Calculated properties

When a Ge dangling bond (backed by two Ge and one Si) near the interface of SiO2 on relaxed Si0.25Ge0.75(001) (0.5 Å into the Si0.25Ge0.75 from interface 2, total charge 0, reaction: Ge• + HF → Ge-F + H) is calculated with DFT-r2SCAN (remark: one path at one site in one model; a route with other bond changes is lower; not checked against measurements), the relative energy of the transition state (zero: separated neutral dangling bond and HF gas molecule) is 1.58 eV. When threefold-coordinated Ge atom bonded to two Ge and one O, close to the Al$_{2}$O$_{3}$/Ge(001) interface (0.9 Å into the Ge from interface 1, the upper (001) face of Ge against Al2O3, total charge 0, reaction: Ge• + HF → Ge-F + H) is calculated with DFT-HSE06 (remark: one path at one site in one model; the released atom ends up bonded, not free; not checked against measurements), the relative energy of the transition state (zero: separated neutral dangling bond and HF gas molecule) is 0.68 eV.